Calculated properties

Ag₂CuAuPd₂Sn₂ (No. 6) (1/1 superlattice) was studied in MACE-MPA-0 (machine-learned potential) (remark: doubtful: it relaxed to a cell whose proportions differ from the given one's by over 8%), where its bulk elastic modulus equals 95 GPa. half-Heusler MgCuSb (F-43m) was studied in PBEsol, where its D(E) averaged from about 0.4 eV below to about 0.4 eV above E_F equals 0.150 states/eV per atom. ordered Mg₀.₅Cd₀.₅Te (No. 115) was studied in rSCAN, where its hole effective mass m_h* harmonically averaged over directions equals 0.332 m₀. Within PBE, titanium dioxide (anatase) is found to have a unit-cell edge length a of 3.798 Å, a c-axis lattice parameter of 9.705 Å, a density of 3.790 g cm⁻³, a nearest-neighbor distance averaged over all atoms of 1.946 Å and an average bond length from Ti to its 6 closest atoms of 1.964 Å. When it is measured, a = 3.784, c = 9.507 Å (anatase) and the density is 3.9 g/cm³ (anatase, specific gravity).